2D NbOBr<sub>2</sub> (monolayer, NbOI<sub>2</sub> prototype), at -2% biaxial strain, relaxed from a polar start by r²SCAN+rVV10 (remark: not checked against measurements; it has no polar well) => lattice constant along the metal-oxygen chain axis 3.792 Å, lattice constant along the halogen-bridged axis 6.859 Å, thickness between its outer atomic planes 4.24 Å, metal dimerization (long minus short metal-metal distance across the halogen bridges) 0.943 Å, 2D stress along the metal-oxygen chain axis (positive if tensile) -3.11 N/m, 2D stress along the halogen-bridged axis (positive if tensile) -1.60 N/m
2D NbOCl<sub>2</sub> (monolayer, NbOI<sub>2</sub> prototype), at -4% biaxial strain, relaxed from a polar start by r²SCAN+rVV10 (remark: not checked against measurements; it has no polar well) => lattice constant along the metal-oxygen chain axis 3.711 Å, lattice constant along the halogen-bridged axis 6.413 Å, thickness between its outer atomic planes 3.95 Å, metal dimerization (long minus short metal-metal distance across the halogen bridges) 0.698 Å, 2D stress along the metal-oxygen chain axis (positive if tensile) -7.07 N/m, 2D stress along the halogen-bridged axis (positive if tensile) -3.28 N/m
an NbOI2-type monolayer of NbOI2, at -2% biaxial strain, relaxed from a polar start by r2SCAN (remark: not checked against measurements; it has no polar well) => lattice constant along the metal-oxygen chain axis 3.837 Å, lattice constant along the halogen-bridged axis 7.399 Å, thickness between its outer atomic planes 4.63 Å, metal dimerization (long minus short metal-metal distance across the halogen bridges) 1.247 Å, 2D stress along the metal-oxygen chain axis (positive if tensile) -2.44 N/m, 2D stress along the halogen-bridged axis (positive if tensile) -1.63 N/m